Relaxed structures from a DFT study of randomly placed Al atoms on La sites in Al2La (Fd-3m); 5.9 per 100 lattice sites, or 18% of the La sites

They can include metastable forms, forms that only their symmetry keeps from distorting, and reference structures, such as a clean host or a free molecule. Many lattices were held, and may come from another functional. Learned potentials proposed many of the starting structures, and made any amorphous part.

A periodic cell (148 Al and 56 La atoms), relaxed in PBEsol with the lattice free:
204
Lattice="3.9669 -11.9725 7.9882 -12.0277 -8.0572 -4.0438 7.8977 -7.9833 -15.961" pbc="T T T"
Al -3.161 -15.066 -19.032
La -2.303 -17.977 -17.938
Al -1.272 -15.08 -16.962
Al 2.827 -10.99 -16.933
Al -3.81 -16.069 -15.707
Al 0.089 -11.669 -15.549
Al -3.131 -19.019 -15.009
Al -1.122 -17.039 -14.97
Al 4.799 -11.041 -14.975
Al 6.822 -9.059 -14.994
Al 0.877 -15.033 -14.927
Al -5.106 -12.965 -14.913
Al 2.81 -12.979 -14.939
Al 1.92 -10.07 -14.12
La -2.162 -22.063 -14.017
La 5.839 -13.983 -14.013
La -2.035 -13.911 -14.05
La 2.031 -18.134 -13.802
Al -5.042 -15.02 -13.072
Al 0.853 -21.084 -13.002
Al -1.092 -19.059 -12.991
Al -3.067 -17.005 -13.024
Al 4.907 -16.978 -12.96
Al 2.885 -15.007 -12.954
Al 0.863 -12.982 -12.975
Al 8.864 -12.983 -12.969
Al -7.164 -12.942 -12.996
Al -1.107 -11.009 -12.958
Al 6.797 -11.009 -12.991
Al 4.818 -9.054 -12.958
La -0.15 -24.07 -11.984
La -4.081 -20.069 -12.04
La -0.037 -16.055 -12.016
La 7.855 -15.998 -11.974
La 3.723 -12.002 -11.963
La -4.29 -12.154 -11.836
Al 4.043 -20.104 -11.613
Al 2.77 -25.012 -11.051
Al 4.841 -22.937 -10.996
Al -1.099 -21.06 -10.987
Al 0.895 -19.083 -10.971
Al -5.046 -16.966 -11.01
Al -3.041 -15.013 -11.023
Al 4.861 -14.944 -10.982
Al -1.08 -13.021 -10.991
Al 6.871 -12.961 -10.993
Al 0.903 -10.995 -10.993
Al 2.887 -16.903 -10.915
Al 2.937 -8.971 -10.925
Al 4.919 -6.945 -10.883
La -2.109 -17.98 -10.021
Al 1.715 -14.199 -9.999
La -2.035 -10.053 -9.975
La 5.968 -9.872 -10.042
La 2.022 -22.086 -9.913
La 5.713 -17.876 -9.864
Al -6.265 -14.31 -9.722
Al 2.896 -19.066 -9.068
Al -5.101 -19.002 -9.051
Al 0.913 -17 -9.065
Al 0.861 -25.011 -8.987
Al -1.104 -23.016 -8.965
Al -3.116 -21.012 -9.016
Al 10.836 -19.019 -8.987
Al -1.015 -14.998 -9.043
Al 6.878 -14.983 -9
Al 4.915 -12.916 -9.015
Al 0.967 -8.99 -8.998
Al -1.046 -6.992 -9.039
Al 4.89 -21.002 -8.933
Al 8.863 -17.021 -8.948
Al -2.984 -13.02 -8.935
Al -5.016 -11.004 -8.923
Al 2.965 -10.912 -8.937
Al 3.662 -15.508 -8.404
La -8.008 -12.017 -8.136
La -0.067 -20.026 -8.019
La -4.009 -15.905 -8.002
La 0.028 -12.052 -7.987
La -4.025 -7.987 -8.004
La 7.81 -20.039 -7.921
La 4 -7.914 -7.855
Al -3.059 -18.951 -7.063
Al -1.015 -16.973 -7.08
Al 0.962 -14.961 -7.105
Al 2.92 -12.983 -7.11
Al 2.92 -21.004 -6.986
Al 4.948 -19.067 -6.956
Al -7.022 -15.022 -7.022
Al -4.978 -13.045 -7.016
Al -2.968 -11.063 -6.973
Al 4.983 -10.911 -7.034
Al -8.99 -9.086 -7.026
Al -1.003 -9.019 -7.026
Al 0.983 -6.995 -6.992
Al 2.928 -4.902 -6.978
Al 0.83 -22.975 -6.933
Al 6.949 -17.04 -6.925
Al 8.912 -15.014 -6.942
Al 1.821 -9.872 -6.291
La 2.118 -17.813 -6.203
La 5.757 -14.089 -6.154
Al -1.988 -13.947 -6.125
La -5.965 -18.108 -5.967
La -2.002 -6.014 -6.031
La -2.273 -21.788 -5.844
La 10.002 -18.144 -5.776
La -5.878 -10.187 -5.847
Al -0.997 -18.93 -5.09
Al -3.037 -16.959 -5.079
Al -5 -15.005 -5.053
Al -7.069 -13.054 -5.067
Al -1.01 -11.052 -5.059
Al -11.057 -9.104 -5.073
Al 0.886 -20.994 -5.004
Al 4.965 -17 -4.975
Al 2.88 -14.924 -5.04
Al 0.876 -13.006 -5.045
Al -9.04 -11.047 -5.042
Al -3.009 -9.008 -5.037
Al 5.031 -8.926 -4.952
Al -5.062 -7.015 -4.98
Al 2.991 -6.962 -4.986
Al 0.972 -4.992 -5.018
Al 6.95 -18.971 -4.915
Al -3.619 -12.42 -4.375
La 3.809 -11.835 -4.19
La 3.975 -20.035 -4.103
La -0.127 -15.955 -4.125
La 0.032 -8.098 -4.098
La -8.01 -16.025 -4.029
La 7.917 -15.925 -3.987
La -8.075 -8.017 -3.985
Al -4.505 -20.258 -3.72
Al 0.931 -18.963 -3.077
Al 2.91 -16.969 -3.065
Al -3.063 -15.05 -3.056
Al 4.881 -14.933 -3.065
Al -1.113 -13.045 -3.092
Al 6.841 -12.947 -3.077
Al -3.243 -22.839 -3.002
Al -1.073 -21.021 -2.972
Al -5.065 -17.032 -3.041
Al -9.054 -13.031 -3.048
Al -7.121 -10.977 -2.981
Al 0.908 -11.003 -3.037
Al -5.113 -8.951 -2.951
Al 2.996 -8.952 -2.997
Al -3.077 -7.039 -3.008
Al -1.047 -5.056 -3.016
Al 0.987 -3.048 -3.023
La -2.203 -18.152 -2.172
La -5.927 -13.877 -2.199
La -2.187 -10.151 -2.189
La 1.972 -5.995 -2.053
La 1.874 -13.948 -2.049
La 5.911 -17.963 -1.948
La -6.264 -5.869 -1.823
Al -5.062 -19.112 -1.065
Al -7.052 -17.054 -1.076
Al 0.892 -16.987 -1.068
Al -9.044 -15.044 -1.074
Al 4.882 -12.945 -1.083
Al 2.942 -10.968 -1.061
Al 0.936 -9.005 -1.058
Al -1.056 -7.058 -1.067
Al -1.116 -15.037 -1.045
Al 6.841 -14.875 -1.006
Al -3.067 -13.03 -1.019
Al -5.083 -10.996 -0.988
Al -7.089 -9.001 -0.965
Al -3.093 -5.046 -1.016
Al -3.039 -21.02 -0.95
La -4.098 -16.024 -0.043
La 3.933 -15.886 -0.017
La -8.033 -12.03 -0.035
La -0.116 -12 -0.026
La -4.068 -8.054 0
La -0.052 -4.038 0.003
Al -7.071 -15.05 0.922
Al -5.076 -13.052 0.946
Al 2.935 -12.981 0.938
Al -1.045 -9.008 0.941
Al -3.057 -19.037 0.993
Al -1.099 -17.002 0.977
Al 0.905 -14.997 0.979
Al -3.034 -11.013 0.956
Al 4.968 -11.048 0.963
Al 0.972 -7.017 0.973
La -6.09 -18.092 1.893
Al 6.038 -14.12 1.855
La 1.983 -10.009 1.946
La -2.144 -13.915 2.054
Al -3.087 -16.999 2.987
Al -5.097 -15.03 2.955
Al 2.915 -15.025 2.971
Al 0.929 -12.989 2.976
Al -1.063 -10.968 3.001
La 4.044 -12.139 3.86
La -0.121 -15.992 4.001
Al -1.076 -12.957 5.005
Al 0.947 -11.009 4.977
Al 2.959 -9.04 4.966
La 1.942 -14.049 5.945

A periodic cell (148 Al and 56 La atoms), relaxed in PBEsol with the lattice free:
204
Lattice="8.0095 -12.0121 4.1071 -15.9837 -4.0336 3.9468 -0.0779 -7.8914 -15.9225" pbc="T T T"
Al -0.95 -8.922 -14.808
La -5.859 -9.749 -14.128
Al -8.953 -10.863 -12.988
Al -2.947 -8.92 -12.889
Al 2.953 -14.873 -12.826
Al 0.964 -12.911 -12.832
Al -0.965 -10.887 -12.82
La -0.008 -15.967 -12.097
La -11.821 -12.119 -12.137
La -3.946 -11.952 -11.995
La 0.156 -7.726 -11.731
Al -6.974 -10.862 -10.998
Al -4.991 -8.89 -11.013
Al -3.005 -6.891 -10.964
Al 0.969 -18.879 -10.942
Al -5.084 -16.882 -10.912
Al 2.953 -16.88 -10.893
Al -11.067 -14.988 -10.935
Al -3.035 -14.912 -10.943
Al -8.974 -12.9 -10.933
Al -1.017 -12.945 -10.899
Al 4.939 -14.877 -10.842
Al 0.976 -10.896 -10.802
La -9.972 -9.975 -9.969
La 5.861 -18.031 -9.95
La -10.092 -17.927 -9.926
La -2.053 -17.889 -9.947
La -13.999 -13.986 -9.913
La 1.907 -13.905 -9.868
La -6.087 -13.821 -9.878
La -2.011 -9.942 -9.903
Al -11.004 -12.928 -8.972
Al -12.969 -10.99 -9.031
Al -5.021 -10.896 -9.015
Al -7.018 -8.883 -9.037
Al -3.012 -20.94 -8.888
Al -5.034 -18.931 -8.897
Al 2.98 -18.879 -8.861
Al -7.064 -16.895 -8.923
Al 0.957 -16.901 -8.94
Al -9.039 -14.906 -8.928
Al -1.056 -14.939 -8.943
Al -3.055 -12.945 -8.94
Al -1.044 -6.955 -8.884
Al 2.928 -10.853 -8.78
Al 0.972 -8.952 -8.816
Al -8.296 -12.089 -8.14
La -4.05 -7.923 -7.967
La -8.045 -19.926 -7.895
La 0.024 -19.919 -7.892
La -4.022 -15.91 -7.893
La 3.944 -15.869 -7.851
La -12 -15.872 -7.841
La -0.203 -12.055 -7.633
Al -10.956 -10.955 -6.975
Al -3.114 -10.91 -6.957
Al -9.051 -8.924 -7.023
Al -7.053 -6.906 -7.038
Al 1.107 -6.927 -7.022
Al -6.983 -22.973 -6.859
Al -4.999 -20.982 -6.884
Al -3.03 -18.958 -6.881
Al -9.038 -16.901 -6.905
Al -1.068 -16.904 -6.919
Al 6.893 -16.872 -6.878
Al -7.039 -14.909 -6.906
Al 0.949 -14.923 -6.89
Al -4.974 -12.976 -6.914
Al -12.982 -12.877 -6.851
Al -1.074 -8.988 -6.919
Al 2.912 -12.848 -6.814
La -6.159 -10.088 -6.141
La -6.047 -17.973 -5.901
La 1.963 -17.854 -5.905
La -10.036 -13.799 -5.908
La 1.857 -9.77 -5.756
La -1.848 -6.124 -5.804
Al -2.335 -14.246 -5.746
La 5.842 -13.842 -5.723
Al -13.483 -10.281 -5.543
Al -9.05 -10.944 -4.98
Al -10.993 -8.978 -4.987
Al -3.107 -8.978 -4.968
Al -5.037 -6.962 -5.007
Al 1.057 -4.94 -4.973
Al -7.077 -20.923 -4.945
Al -9.076 -18.915 -4.902
Al -1.05 -18.931 -4.904
Al -3.07 -16.997 -4.902
Al -11.071 -16.88 -4.859
Al -5.034 -14.985 -4.913
Al -7.007 -12.978 -4.919
Al -0.993 -3.023 -4.937
Al 4.999 -16.926 -4.817
Al 2.95 -14.904 -4.818
Al 1.014 -12.846 -4.779
Al -1.037 -10.796 -4.726
La -15.876 -8.126 -4.128
La -8.019 -7.977 -4.05
La -0.105 -15.819 -3.981
La -3.89 -11.979 -3.968
La -4.014 -3.948 -3.995
La -8.091 -15.892 -3.9
Al 3.667 -11.758 -3.867
La -4.161 -20.136 -3.737
Al -12.112 -12.064 -3.748
Al -0.375 -8.314 -3.461
Al -6.993 -10.996 -3.006
Al -12.944 -8.968 -2.987
Al -5.017 -8.999 -3.024
Al -10.991 -6.958 -3
Al -3.016 -7.024 -2.982
Al -9.007 -4.963 -3.021
Al -7.093 -18.928 -2.93
Al -5.054 -17.012 -2.922
Al 2.98 -16.93 -2.87
Al -3.029 -14.969 -2.934
Al -11.085 -14.892 -2.873
Al -9.049 -12.954 -2.946
Al 2.983 -9.003 -2.891
Al -1.047 -4.954 -2.917
Al 5.027 -15.023 -2.81
Al -1.009 -12.845 -2.82
Al 0.975 -10.923 -2.818
La -10.009 -9.98 -2.046
La 1.85 -6.114 -2.035
La -6.004 -6.022 -1.983
La -2.057 -17.94 -1.925
La -5.994 -14.005 -1.935
La 1.95 -13.847 -1.859
Al -1.89 -10.127 -1.837
La -2.141 -1.865 -1.732
Al -11.041 -12.979 -0.97
Al -3.028 -12.974 -0.957
Al -4.975 -11.006 -0.988
Al -12.927 -10.946 -1.026
Al -6.978 -9.009 -1.004
Al -1.032 -7.06 -0.972
Al -8.983 -6.981 -0.998
Al -10.987 -4.968 -1.008
Al -3.02 -4.997 -0.992
Al -5.033 -3.025 -1.047
Al -5.007 -18.984 -0.877
Al -7.051 -17.018 -0.896
Al 0.974 -16.936 -0.93
Al -9.045 -14.985 -0.921
Al -1.025 -14.943 -0.94
Al 2.936 -11.009 -0.858
Al 0.944 -9.031 -0.931
Al 5 -13.032 -0.838
Al -0.188 -11.736 -0.204
La -8.052 -12.049 0.016
La -3.892 -8.046 -0.035
La -8.025 -4.011 0.006
La -4.013 -15.969 0.073
La -11.906 -7.964 0.081
La -0.11 -4.125 0.143
La 3.87 -8.158 0.196
Al -1.018 -9.066 0.934
Al -5.025 -12.989 1.044
Al -11.033 -11.042 1.035
Al -2.979 -11.006 0.982
Al -8.994 -9.021 1.018
Al -15.002 -7.049 1.037
Al -6.969 -6.997 1.002
Al 0.966 -7.032 1.011
Al -12.988 -5.026 0.959
Al -4.971 -5.017 0.996
Al -8.971 -17.083 1.111
Al -7.041 -15.019 1.076
Al 1.001 -15.004 1.103
Al 2.977 -12.966 1.128
Al 4.989 -11.03 1.139
Al 2.965 -5.067 1.068
Al -2.928 -3.081 1.083
Al 1.548 -10.327 1.614
Al -9.685 -6.194 1.768
La -10.102 -14.142 2.001
La -1.955 -13.91 1.965
La -5.993 -9.98 2.003
Al -2.088 -6.185 2.009
La -5.952 -17.998 2.121
Al -0.958 -11.009 2.949
Al -7.027 -13.031 3.039
Al 1.014 -12.976 3.004
Al -9.037 -11.053 3.018
Al -11.053 -9.095 3.026
Al -2.973 -9.01 2.968
Al -13.034 -7.121 3.007
Al -4.973 -7 2.992
Al -14.958 -5.081 3.004
Al -6.952 -4.986 2.975
Al -4.999 -14.992 3.055
Al 7.074 -11.005 3.117
Al 5.014 -9.008 3.104
Al 3.506 -11.489 3.563
La -4 -12.004 4.026
La -8.068 -7.966 3.954
La -8.022 -16.066 4.094
Al -2.96 -14.98 5.007
Al -8.992 -13.054 5.037
Al -0.939 -12.993 5.015
Al -7 -11.016 5.01
La -5.932 -14.051 6.043

A periodic cell (148 Al and 56 La atoms), relaxed in PBEsol with the lattice free:
204
Lattice="0.1296 15.9995 -0.0048 3.999 -3.9627 -15.992 -15.9884 -4.1285 -3.9549" pbc="T T T"
Al -11.057 -7.131 -18.962
Al -9.032 -5.038 -19.029
Al -10.894 0.858 -18.931
Al -8.87 2.973 -18.922
La -9.852 -2.17 -17.956
La -5.902 2.044 -18.001
La -9.909 5.899 -17.964
La -6.192 -5.858 -17.863
Al -11.006 -5.119 -17.011
Al -3.03 -4.999 -16.98
Al -5.011 -2.963 -16.96
Al -6.929 -0.993 -16.987
Al -8.924 8.925 -16.979
Al -0.846 8.974 -17.037
Al -8.899 0.936 -16.941
Al -0.966 0.955 -16.911
Al -10.874 2.882 -16.904
Al -2.904 2.984 -16.923
Al -4.869 5.019 -16.93
Al -6.893 6.994 -16.93
La -11.911 -0.179 -15.972
La 0.092 3.893 -15.968
La -3.881 8.012 -15.953
La -0.049 -4.037 -15.917
La -3.975 -0.025 -15.915
La -7.851 3.95 -15.904
La -11.888 7.894 -15.948
Al -8.063 -3.925 -15.628
Al -12.987 -5.126 -14.991
Al -5.069 -4.985 -14.96
Al -10.945 -3.142 -15
Al -3.049 -3.009 -14.965
Al -8.963 -1.122 -14.987
Al -6.911 0.978 -14.977
Al 1.082 0.969 -15.035
Al 3.102 2.98 -15.032
Al -2.862 4.982 -14.961
Al -0.864 6.97 -15.024
Al 1.148 8.964 -15.017
Al 3.1 10.972 -14.994
Al -1.014 -1.043 -14.949
Al -12.896 2.858 -14.917
Al -4.853 2.97 -14.918
Al -10.914 4.848 -14.89
Al -8.883 6.903 -14.944
Al -6.875 8.939 -14.948
La 1.918 -1.954 -13.958
La 2.153 5.993 -14.044
La -9.82 9.939 -14.003
La -1.879 9.954 -14.03
La -6.147 -1.96 -13.877
La -9.811 1.781 -13.796
La -1.85 1.93 -13.838
La -5.788 5.879 -13.844
Al 3.067 0.994 -13.06
Al -7.032 -5.03 -12.979
Al -1.026 -3.025 -12.952
Al -10.944 -1.175 -12.981
Al -12.902 0.81 -12.986
Al -4.906 0.991 -12.954
Al 1.104 2.979 -13.007
Al -0.896 4.975 -12.999
Al -2.885 6.971 -12.995
Al -12.89 8.879 -12.957
Al -4.896 8.955 -12.968
Al 3.105 8.98 -12.969
Al 1.106 10.975 -12.958
Al -9.018 -3.078 -12.938
Al -2.975 -1.038 -12.925
Al -6.879 2.963 -12.949
Al -8.93 4.887 -12.911
Al -10.923 6.877 -12.936
La -4.024 -4.003 -12.002
Al -3.987 3.656 -11.956
La -7.886 7.92 -11.991
La 0.069 7.983 -12.028
La -12.001 -4.182 -11.945
Al 0.045 -0.152 -11.781
La -12.086 3.705 -11.79
Al -8.248 -0.406 -11.566
Al -7.057 -2.985 -10.97
Al 1.019 -3.002 -10.985
Al -12.909 -1.164 -10.993
Al -4.955 -1.022 -10.972
Al -2.94 0.975 -10.963
Al -0.954 2.973 -10.986
Al 1.072 4.972 -11.029
Al -10.919 8.911 -10.965
Al -2.924 8.979 -10.993
Al -8.896 10.962 -10.98
Al -0.905 10.96 -10.994
Al -10.859 0.784 -10.95
Al -8.96 2.938 -10.924
Al -6.906 4.955 -10.94
Al -12.978 6.919 -10.944
Al -4.927 6.992 -10.93
Al -14.022 9.644 -10.252
Al -10.206 -2.038 -10.236
La -6.039 1.899 -10.087
La 1.99 1.924 -10.05
La -2.008 5.906 -10.057
La -1.822 -2.097 -9.918
La -10.008 5.944 -9.912
La -5.942 9.998 -9.944
La 2.012 10.042 -9.886
Al -14.211 1.635 -9.628
Al -12.904 -3.077 -8.979
Al -4.981 -3.005 -8.985
Al -6.971 -0.993 -8.967
Al 1.047 -1.047 -8.99
Al -8.936 0.93 -8.953
Al -0.941 0.958 -9.009
Al -2.971 2.979 -9.011
Al -4.938 4.99 -8.971
Al 1.017 6.982 -9.039
Al -8.944 8.973 -8.975
Al -0.946 8.984 -9.024
Al -2.858 10.985 -8.987
Al -10.931 2.922 -8.92
Al -12.99 4.952 -8.908
Al -6.925 7.001 -8.95
Al -10.92 10.947 -8.948
La -8.123 -3.875 -8.087
La -11.923 -0.124 -8.077
La -3.935 0.018 -8.026
La -7.877 3.987 -7.99
La 0.124 4.022 -8.025
La -12.031 7.99 -8.011
La -3.848 8.112 -7.914
Al 0.229 12.054 -7.792
Al -0.906 -1.07 -7.007
Al -14.957 0.874 -6.994
Al -6.931 0.999 -6.955
Al 1.08 0.962 -7.011
Al -12.996 2.893 -7.039
Al -4.902 3.009 -6.958
Al -10.961 4.989 -6.973
Al -2.925 5.006 -6.976
Al -8.941 6.996 -6.962
Al -0.909 6.98 -7.041
Al -14.872 8.838 -6.959
Al -6.939 9.013 -6.979
Al 0.972 9.106 -7.008
Al -4.916 11.013 -7.018
Al -2.796 12.957 -7.02
Al -11.03 -3.019 -6.941
Al -8.961 -0.99 -6.941
Al -12.845 10.961 -6.919
Al -14.05 5.968 -6.371
Al -13.878 -2.147 -6.309
Al -1.552 10.354 -6.304
La -5.979 -2.029 -5.972
La -9.988 1.982 -5.992
La -9.929 10.014 -5.973
La -1.87 2.014 -5.942
La -5.904 6.017 -5.921
Al 1.054 11.041 -5.052
Al -9.02 -2.974 -4.957
Al -10.973 -0.992 -4.975
Al -2.93 -1.037 -5.023
Al -12.955 0.937 -5.036
Al -4.899 1.011 -4.98
Al -14.923 2.87 -5.019
Al -6.893 3.011 -4.968
Al 1.108 2.975 -5.01
Al -8.932 4.993 -4.991
Al -0.898 4.996 -4.996
Al -10.924 7.003 -4.98
Al -2.926 6.99 -4.999
Al -12.871 8.944 -4.955
Al -4.919 8.959 -4.985
Al -14.877 10.852 -4.959
Al -6.902 11.003 -4.998
Al -0.818 12.962 -5.048
La 0.19 -0.096 -4.08
La -12.013 4.06 -4.065
La -0.012 8.032 -4.108
La -3.765 11.845 -4.144
La -15.766 7.725 -4.027
La -11.959 12.065 -4.002
La -7.936 0.025 -3.935
La -7.922 8 -3.944
La -3.781 4.1 -3.8
Al -4.938 -1.056 -2.999
Al -10.937 1.02 -3.014
Al -2.91 0.952 -2.99
Al -0.842 2.901 -3.02
Al -8.943 3.01 -2.994
Al -6.916 4.972 -2.952
Al -0.865 10.944 -3.033
Al -8.909 11.026 -2.951
Al -6.885 12.982 -2.98
Al -4.925 6.967 -2.943
Al -2.9 8.864 -2.948
Al -10.898 9.005 -2.949
La -5.923 1.967 -2.006
La -5.848 9.95 -2.028
La -1.815 13.933 -2.027
Al -1.645 6.295 -1.806
Al -1.002 0.914 -0.991
Al -2.966 2.903 -0.958
Al -0.886 8.937 -1.033
Al -2.857 10.917 -1.048
La 0.045 3.932 -0.15

A periodic cell (136 Al and 68 La atoms), relaxed in PBEsol with the lattice free:
204
Lattice="4.0263 -12.0869 8.0571 -12.0872 -8.0604 -4.0282 8.0643 -8.0626 -16.1273" pbc="T T T"
Al -3.015 -15.115 -19.149
Al -0.999 -15.117 -17.134
Al 3.031 -11.087 -17.135
La -4.023 -16.118 -16.125
La 0.006 -12.088 -16.125
Al -3.016 -19.144 -15.119
Al -1.004 -17.131 -15.118
Al 1.013 -15.114 -15.12
Al -5.033 -13.102 -15.116
Al 3.026 -13.101 -15.118
Al 5.043 -11.085 -15.12
Al 7.056 -9.071 -15.119
La -2.013 -22.164 -14.111
La 2.016 -18.134 -14.112
La -2.013 -14.105 -14.11
La 6.046 -14.104 -14.112
La 2.017 -10.075 -14.11
Al 1.011 -21.159 -13.105
Al -1.001 -19.146 -13.105
Al -3.018 -17.13 -13.102
Al 5.041 -17.13 -13.105
Al -5.03 -15.117 -13.102
Al 3.029 -15.116 -13.105
Al -7.047 -13.101 -13.1
Al 1.011 -13.101 -13.103
Al 9.07 -13.1 -13.105
Al -1.001 -11.087 -13.103
Al 7.058 -11.087 -13.106
Al 5.041 -9.071 -13.103
La 0.004 -24.176 -12.097
La -4.026 -20.147 -12.095
La 4.034 -20.147 -12.098
La 0.004 -16.117 -12.095
La 8.063 -16.117 -12.098
La -4.025 -12.088 -12.093
La 4.034 -12.087 -12.096
Al 3.024 -25.189 -11.091
Al 5.041 -23.172 -11.092
Al -1.005 -21.16 -11.088
Al 1.011 -19.143 -11.09
Al -5.035 -17.131 -11.085
Al 3.024 -17.13 -11.089
Al -3.018 -15.114 -11.087
Al 5.041 -15.114 -11.09
Al -1.005 -13.101 -11.086
Al 7.054 -13.1 -11.089
Al -7.047 -11.085 -11.085
Al 1.012 -11.084 -11.088
Al 3.025 -9.071 -11.087
Al 5.041 -7.055 -11.088
La 2.015 -22.163 -10.082
La -2.015 -18.134 -10.079
La 6.045 -18.133 -10.083
La -6.044 -14.105 -10.077
La 2.015 -14.104 -10.08
La -2.014 -10.075 -10.078
La 6.045 -10.074 -10.081
Al 1.01 -25.188 -9.075
Al -1.003 -23.175 -9.075
Al -3.02 -21.159 -9.072
Al 5.039 -21.159 -9.076
Al -5.032 -19.146 -9.072
Al 3.027 -19.145 -9.076
Al 11.086 -19.145 -9.078
Al 1.009 -17.129 -9.073
Al 9.068 -17.129 -9.075
Al -1.002 -15.116 -9.073
Al 7.056 -15.115 -9.076
Al -3.02 -13.1 -9.071
Al 5.039 -13.1 -9.073
Al -5.031 -11.087 -9.071
Al 3.027 -11.086 -9.074
Al 1.01 -9.07 -9.071
Al -1.002 -7.057 -9.071
La 0.002 -20.146 -8.066
La 8.062 -20.145 -8.068
La -4.027 -16.117 -8.063
La 4.032 -16.116 -8.066
La -8.055 -12.087 -8.061
La 0.002 -12.087 -8.064
La -4.026 -8.057 -8.062
La 4.033 -8.057 -8.064
Al 1.01 -23.172 -7.06
Al 3.023 -21.159 -7.059
Al -3.02 -19.143 -7.057
Al 5.039 -19.142 -7.061
Al -1.007 -17.13 -7.056
Al 7.052 -17.129 -7.059
Al -7.048 -15.114 -7.055
Al 1.01 -15.113 -7.058
Al 9.069 -15.113 -7.061
Al -5.036 -13.1 -7.054
Al 3.023 -13.1 -7.057
Al -3.019 -11.084 -7.056
Al 5.039 -11.084 -7.058
Al -9.065 -9.07 -7.052
Al -1.006 -9.07 -7.055
Al 1.011 -7.054 -7.056
Al 3.023 -5.041 -7.055
La -2.016 -22.163 -6.05
La 2.013 -18.133 -6.051
La 10.072 -18.132 -6.053
La 6.043 -14.103 -6.051
La -6.046 -18.133 -6.047
La -2.016 -14.103 -6.048
La -6.045 -10.074 -6.046
La 2.013 -10.074 -6.049
La -2.015 -6.044 -6.046
Al 1.008 -21.159 -5.044
Al -1.004 -19.145 -5.043
Al 7.055 -19.144 -5.046
Al -3.021 -17.129 -5.041
Al 5.037 -17.129 -5.044
Al -5.033 -15.116 -5.041
Al 3.025 -15.115 -5.044
Al -7.05 -13.099 -5.038
Al 1.008 -13.099 -5.041
Al -9.062 -11.085 -5.039
Al -1.004 -11.085 -5.041
Al -11.079 -9.069 -5.036
Al -3.021 -9.069 -5.039
Al 5.038 -9.07 -5.042
Al -5.032 -7.056 -5.039
Al 3.026 -7.056 -5.042
Al 1.009 -5.04 -5.039
La -4.028 -20.146 -4.033
La 4.031 -20.145 -4.037
La -8.057 -16.116 -4.031
La 0.001 -16.116 -4.034
La 8.06 -16.115 -4.036
La -4.028 -12.086 -4.031
La 4.031 -12.086 -4.034
La -8.057 -8.056 -4.029
La 0.002 -8.056 -4.032
Al -1.008 -21.159 -3.027
Al 1.009 -19.142 -3.029
Al -5.037 -17.129 -3.024
Al 3.022 -17.129 -3.027
Al -3.021 -15.113 -3.025
Al 5.038 -15.113 -3.028
Al -9.066 -13.099 -3.022
Al -1.008 -13.099 -3.025
Al 7.051 -13.099 -3.027
Al -7.05 -11.082 -3.024
Al 1.009 -11.083 -3.026
Al -5.037 -9.069 -3.023
Al 3.022 -9.07 -3.025
Al -3.02 -7.053 -3.024
Al -1.007 -5.04 -3.023
Al 1.01 -3.023 -3.024
La -2.017 -18.132 -2.018
La 6.042 -18.132 -2.021
La -6.046 -14.102 -2.016
La 2.013 -14.103 -2.019
La -10.076 -10.072 -2.014
La -2.017 -10.072 -2.016
La -6.046 -6.043 -2.015
La 2.013 -6.043 -2.017
Al -3.023 -21.158 -1.011
Al -5.035 -19.144 -1.011
Al -7.052 -17.128 -1.008
Al 1.007 -17.128 -1.012
Al -9.064 -15.114 -1.009
Al -1.005 -15.114 -1.011
Al 7.054 -15.114 -1.014
Al -3.023 -13.098 -1.009
Al 5.036 -13.098 -1.012
Al -5.034 -11.084 -1.009
Al 3.025 -11.085 -1.012
Al -7.052 -9.068 -1.007
Al 1.007 -9.068 -1.01
Al -1.004 -7.055 -1.01
Al -3.022 -5.038 -1.008
La -4.029 -16.115 -0.002
La 4.029 -16.115 -0.004
La -8.059 -12.084 0
La 0 -12.085 -0.002
La -4.029 -8.055 0
La 0.001 -4.025 -0.001
Al -3.022 -19.141 1.004
Al -1.009 -17.127 1.005
Al -7.051 -15.111 1.006
Al 1.008 -15.111 1.004
Al -5.039 -13.098 1.007
Al 3.021 -13.098 1.005
Al -3.022 -11.081 1.006
Al 5.037 -11.082 1.003
Al -1.009 -9.068 1.007
Al 1.008 -7.052 1.005
La -6.048 -18.13 2.013
La -2.018 -14.101 2.013
La 6.041 -14.101 2.011
La 2.011 -10.072 2.013
Al -3.024 -17.126 3.02
Al -5.036 -15.113 3.02
Al 3.023 -15.113 3.018
Al 1.006 -13.097 3.02
Al -1.006 -11.083 3.02
La -0.001 -16.113 4.027
La 4.028 -12.084 4.028
Al -1.01 -13.097 5.036
Al 1.007 -11.08 5.035
Al 3.019 -9.067 5.036
La 2.01 -14.1 6.042
